DFT results

Q: What does r2SCAN meta-GGA give for a Zn atom (neighbours O at 1.99, 2.01, 2.01 and 2.05 Å; nearest metal Ga at 2.87 Å; 1.87 Å from the defect) at an O vacancy (charge +1; the missing O was bonded to 1 In, 1 Ga and 1 Zn; nearest metals Ga at 1.7 Å, Zn at 1.9 Å, In at 2.3 Å, Ga at 2.8 Å and Ga at 3.3 Å) in low-density amorphous InGaZnO4 (5.53 g/cm³) (remark: not checked against measurements; a learned potential made the glass; the isotropic part lacks core polarization; this form is never the stable one in HSE06)?
A: The A_iso(⁶⁷Zn) is 43.8 MHz, the ⁶⁷Zn hyperfine principal value (smallest in magnitude) is 34.6 MHz, the ⁶⁷Zn hyperfine principal value (intermediate in magnitude) is 41.0 MHz and the ⁶⁷Zn hyperfine tensor eigenvalue of greatest magnitude is 55.9 MHz.